ωB97X-D3(BJ) gives gas-phase ligand exchange between GaF₃ and BCl₃ to form GaClF₂ and BCl₂F a length of the first reactant's gallium–fluorine bond undergoing reaction of 1.73 Å, a Ga–F Mayer bond order in the first reactant (reacting bond) of 1.06, a Hirshfeld stockholder charge of the first reactant's gallium atom of 0.83 e, a B–Cl interatomic distance for the bond undergoing reaction in the second reactant of 1.74 Å, a Mayer bond order (MBO) of the reactive B–Cl bond in the second reactant of 1.33 and a boron partial charge in reactant 2 (Hirshfeld scheme) of 0.16 e.
ωB97X-D3(BJ) gives the gas-phase insertion GaF3 + SiCl2 → Ga(SiCl2F)F2 a length of the first reactant's gallium–fluorine bond undergoing reaction of 1.73 Å, a Ga–F Mayer bond order in the first reactant (reacting bond) of 1.06 and a Hirshfeld stockholder charge of the first reactant's gallium atom of 0.83 e.